First-principles data

At the DFT-r2SCAN level, indium replacing aluminum in Al2Se3 (I4_1md) (on 1 of 16 sublattice sites) shows a lattice constant a of 7.124 Å, a lattice constant c of 11.12 Å, a mean distance from the doped site to its 4 nearest neighbours of 2.609 Å and a change in volume per atom of 1.305 %.